DFT results

BaCaNI (space group R-3m, No. 166) by r2SCAN+rVV10 → net spin moment 0.00 μB/atom
LuMgF5 (space group C2/c) by r2SCAN, of the electrons alone, at long wavelengths → refr. index 1.440, birefringence magnitude 0.014